Calculated properties

Compound & Symmetry & System & Theory & Remark & Ionization potential (IP) [eV] \\
\hline
rhombohedral BiGaO$_{3}$ (11$\bar{2}$0) surface & #148 & d$_{slab}$ = 5.2 Å & HSE06 & - & 7.3 \\
rhombohedral ordered Cd$_{0.2}$Hg$_{0.4}$Zn$_{0.4}$Te (010) surface & #160 & d$_{slab}$ = 8.9 Å & PBEsol & - & 5.1 \\
rhombohedral LaOH (11$\bar{2}$0) surface & #166 & d$_{slab}$ = 8.0 Å & TASK & - & 4.1 \\
GaAlSe$_{3}$ & - & free-standing 2D crystal & BEEF-vdW & - & 6.4 \\
CsSnSbBr6 & P312 & (11-20) surface, 3.7 Å film & vdW-DF-cx & - & 6.1 \\
monoclinic CsCl$_{2}$ (010) surface & #12 & d$_{slab}$ = 4.7 Å & HLE16 & - & 7.6 \\
trigonal Hf$_{2}$CN$_{4}$ (10$\bar{1}$1) surface & #164 & d$_{slab}$ = 8.5 Å & r²SCAN+D3(BJ)-ATM & - & 5.8 \\
Li2SeI6 & R-3 & sheet, 1 layer & HISS+SOC & - & 7.0 \\
orthorhombic MgHg$_{2}$Te$_{3}$ (100) surface & #36 & d$_{slab}$ = 6.9 Å & LDA & - & 5.8 \\
tetragonal ordered Ga$_{0.2}$Al$_{0.8}$N (110) surface & #87 & d$_{slab}$ = 9.1 Å & r2SCAN & - & 5.0 \\
KZnSb & P63/mmc & (11-20) surface, 6.7 Å film & r2SCAN & - & 4.1 \\
EuTiO$_{3}$Cl & - & (100) slab, around 9 Å in thickness & HSE06 & - & 7.0 \\
tetragonal Sr$_{2}$Ti$_{2}$As$_{2}$OF$_{2}$ (100) surface & #139 & d$_{slab}$ = 4.0 Å & HSE06 & doubtful: this k-mesh is coarse for a metal & 3.6 \\
tetragonal FrNaH$_{2}$ (100) surface & #129 & d$_{slab}$ = 18.0 Å & r2SCAN & - & 3.8 \\
orthorhombic TlTaSe$_{3}$ (001) surface & #62 & d$_{slab}$ = 7.4 Å & HISS & - & 5.8 \\
RhPoBr & - & neutral V$_{Po}$ in a sheet, 36 atoms per supercell & HSE06 & doubtful & 5.3 \\
Mg$_{2}$MnI$_{6}$ & - & neutral V$_{I}$ in a sheet, 36 atoms per supercell & HISS & - & 3.2 \\
La$_{2}$OS$_{2}$ & - & (010) slab, ~8 Å thick, indexed on the ordered crystal's axes & LDA & - & 4.8 \\
tetragonal NaBeP (100) surface & #129 & d$_{slab}$ = 9.4 Å & PBEsol & - & 3.7 \\
monoclinic Ag$_{2}$CdSiSeTe$_{3}$ (010) surface & #8 & d$_{slab}$ = 13.1 Å & TASK & - & 5.4 \\
orthorhombic Y$_{2}$HfO$_{5}$ (001) surface & #63 & d$_{slab}$ = 5.4 Å & PBEsol & - & 4.0 \\
orthorhombic ordered Cd$_{0.75}$Hg$_{0.25}$O (010) surface & #31 & d$_{slab}$ = 12.7 Å & PBEsol & - & 5.9 \\
rhombohedral MnNiF$_{6}$ (11$\bar{2}$0) surface & #148 & d$_{slab}$ = 12.4 Å & r2SCAN & - & 8.3 \\
Ga5PSb4 & Imm2 & (010) surface, 10.6 Å film & HSE12 & - & 5.1 \\
trigonal ordered Mg$_{0.25}$Cd$_{0.5}$Zn$_{0.25}$Se (11$\bar{2}$0) surface & #156 & d$_{slab}$ = 6.3 Å & r2SCAN & - & 6.2 \\
monoclinic ordered Sn$_{0.5}$Ge$_{0.5}$S$_{0.5}$Se$_{0.5}$ & #11 & free-standing 2D crystal, layer count 2 & HSE06@PBE & - & 5.0 \\
SrAg5Se4 & Immm & (100) surface, 8.4 Å film & r2SCAN & - & 4.6 \\
rhombohedral LaZnPS (11$\bar{2}$0) surface & #166 & d$_{slab}$ = 10.8 Å & HSE06 & - & 4.6 \\
cubic Rb$_{2}$PdF$_{6}$ (111) surface & #225 & d$_{slab}$ = 9.9 Å & sX-LDA & - & 9.8 \\
monoclinic CsVS$_{2}$ (001) surface & #15 & d$_{slab}$ = 10.3 Å & MS1 & - & 4.2 \\
CdInPSe & - & (11$\bar{2}$0) slab, ~8 Å thick, indexed on the ordered crystal's axes & optB86b-vdW & - & 5.6 \\
trigonal WAlN$_{2}$ (11$\bar{2}$0) surface & #156 & d$_{slab}$ = 6.0 Å & MS-PBEl & - & 3.6 \\